{"compound": "copper dialuminide", "space_group": "I4/mcm", "system": "tungsten atom occupying an aluminum lattice site, structure: θ phase, supercell size: 96 sites", "method": "r²SCAN", "remark": "not checked against measurements", "site preference energy (by which it's more stable than W on Cu's site, in the Al-rich limit) [eV]": 0.20}
{"compound": "Si₂H₆(ad) → 2 SiH₃(ad) on Mo(321) (N(CH₃)₂ precoverage: 3.6 nm⁻²)", "system": "A = 1.11 nm²", "method": "harmonic transition-state theory on optB88-vdW//rev-vdW-DF2", "remark": "the same calculation in rev-vdW-DF2 missed its lab check on clean surfaces' barriers; the layer rearranges into a higher form than its reference, and a lower one may exist; getting through the layer probably has a higher barrier; only an estimate, as no saddle converged", "log10 of the reaction probability per collision from the gas (300 °C, if the layer doesn't block it)": -3.8}
{"compound": "monoclinic HfO2", "space_group": "P21/c", "system": "N on O's site next to interstitial Cu, charge +1, spin 1/2, on the O site with 3 Hf at a mean 2.08 Å, about C1 symmetry, nucleus: Hf with 6 O at 2.03 to 2.31 Å and 1 N at 2.09 Å, 3.19 Å from the atom with the most spin", "method": "PBEsol on HSE06 geometries", "remark": "hardly checked against measurements for such a metal; the isotropic part lacks core polarization", "isotropic ¹⁷⁷Hf hyperfine coupling a [MHz]": -5.46, "axial ¹⁷⁷Hf hyperfine coupling b (A∥ = a + 2b) [MHz]": 0.34}
{"compound": "a-In-Ga-O (cation ratio In:Ga = 2:1)", "system": "In atom (bonded to 6 O; 3.26 Å from the defect) at interstitial H (charge +1; as a hydroxyl; nearest metals In at 2.5 Å, In at 2.7 Å, In at 2.7 Å, In at 2.8 Å and In at 2.9 Å)", "method": "r²SCAN", "remark": "such values missed their lab check, which had only other elements; a learned potential made the glass", "quadrupole coupling C_Q of ¹¹⁵In [MHz]": 208, "field-gradient asymmetry η": 0.30}
{"compound": "reaction Mo(C6H6)2* → Mo(cyclo[CCHCHCHCHCH])(C6H6)* + H* on Si-terminated tetragonal MoSi2(112) precovered with 4.8 H per nm²", "system": "A = 1.65 nm²", "method": "optB88-vdW//rev-vdW-DF2", "remark": "the same calculation in rev-vdW-DF2 missed its lab check on clean surfaces' barriers; the surface itself rearranges; any barrier to entering the layer is left out", "energy of the transition state relative to the gas-phase reactant [eV]": 0.04}
{"compound": "IrH(PF₃)₄(ads) → Ir(PF₃)₄(ads) + H(ads) on Ir(111) at a PF₃ precoverage of 1.9 nm⁻²", "system": "A = 1.61 nm²", "method": "r2SCAN+rVV10//rev-vdW-DF2", "remark": "the same calculation in rev-vdW-DF2 missed its lab check on clean surfaces' barriers; any barrier to entering the layer is left out; no saddle, as the path falls straight to the products; further bonds break past the saddle; the top lies below the separated reactants or products", "energy of the proposed path's top relative to the gas-phase reactant [eV]": -1.22}
{"compound": "gas-phase oxidative addition IrCp + CH4 → IrH(CH3)Cp", "method": "ωB97X-D3(BJ)", "C-H distance (broken bond, in the product) [Å]": 2.47, "C-H Mayer bond order (broken bond, in the product)": 0.03, "Ir-C distance (new bond in the product) [Å]": 2.04, "Ir-C Mayer bond order (new bond in the product)": 0.97, "Ir-H distance (new bond in the product) [Å]": 1.61, "Ir-H Mayer bond order (new bond in the product)": 0.94}
{"compound": "Si–Si bond oxidation in SiH(SiH₃)₂-SiH₃ (Si cluster model) by aqueous HO₂⁻", "system": "1 M etchant, +2 explicit H2O, multi-step oxidation", "method": "PBE0-D3(BJ)/SMD//B3LYP-D4", "remark": "this method missed its lab check", "Gibbs energy barrier at 25 °C (largest rise from the reactants or any minimum reached first) [kJ/mol]": 50.3, "log10 of the Eyring rate per bond in s⁻¹ (25 °C, 1 mol/L of etchant)": 4.0}